Calculated properties

DFT (r2SCAN) predicts that HfZr (P-6m2) has a B$_{0}$ of 103 GPa.

DFT (r2SCAN) predicts that Zn$_{3}$WN$_{4}$ (P-43m, no. 215) has a B$_{0}$ of 164 GPa.

r²SCAN+rVV10 gives In$_{4}$Ga (I4/m, no. 87) a B$_{0}$ of 47 GPa.

r²SCAN+rVV10 gives trisodium niobate (Na$_{3}$NbO$_{4}$) (C2/m, no. 12) a B$_{0}$ of 79 GPa.

DFT (r2SCAN) predicts that TiTa$_{6}$MnFe$_{8}$Sb$_{8}$ (F-43m, no. 216) has a B$_{0}$ of 162 GPa.

DFT (r2SCAN) predicts that MgCdInAsSe$_{2}$ (P6$_{3}$mc, no. 186) has a B$_{0}$ of 52 GPa.

DFT (r2SCAN) gives MoPt$_{2}$ (Immm, no. 71) a B$_{0}$ of 296 GPa.

DFT (r2SCAN) gives TiCo6Ga5 (Cmmm) a B$_{0}$ of 179 GPa.